[r²SCAN] YMgPt4Ga2 (space group R-3m): partial DOS of Y 4d states at EF per eV and Y atom = 0.73, partial DOS of Pt 5d states at EF per eV and Pt atom = 0.23, partial DOS of Ga 4s states at EF per eV and Ga atom = 0.066, partial DOS of Ga 4p states at EF per eV and Ga atom = 0.40
[r²SCAN] La2Ru2Si2C (space group C2/m): average atomic basin volume of lanthanum from Bader analysis = 21.8 Å3, average atomic basin volume of ruthenium from Bader analysis = 19.9 Å3, average atomic basin volume of silicon from Bader analysis = 19.3 Å3, average atomic basin volume of carbon from Bader analysis = 12.6 Å3
[r2SCAN + spin-orbit coupling] sodium lithium cobalt hydride (NaLi2CoH6) (space group P-3m1, No. 164): SOC-corrected r2SCAN band gap = 2.42 eV
[r²SCAN] Sc10Si3As3 (space group P-62m, No. 189): theoretical band-gap energy = 0.00 eV